Simulation summary

compound; symmetry; functional; mean free path of electrons at 300 K [nm]
ThIrSn; P-62m, #189; phonons alone in PBEsol, at 300 K; 14.5
Li4H; Pm-3m, #221; phonons alone in PBEsol, at 300 K; 5.3
KLaGe4; P-3m1, #164; phonons alone in PBEsol, at 300 K; 22.8
Na2MgP; P4/nmm; phonons alone in PBEsol, at 300 K; 29.5
Ba3Ir4Si4; I-43m, #217; phonons alone in PBEsol, at 300 K; 3.0
NaPdSb; Cmcm, #63; phonons alone in PBEsol, at 300 K; 9.9
Ca2Pd3Sb; R-3m, #166; phonons alone in PBEsol, at 300 K; 10.8
RhHg2; P4/mmm, #123; phonons alone in PBEsol, at 300 K; 30.8
LuScIr2; Fm-3m; phonons alone in PBEsol, at 300 K; 60.6
CsBaAuHg3; P3m1, #156; phonons alone in PBEsol, at 300 K; 3.2
Pt4SiH2; P4/mmm, #123; phonons alone in PBEsol, at 300 K; 19.6
fluorite-type PtAl2; Fm-3m; phonons alone in PBEsol, at 300 K; 13.4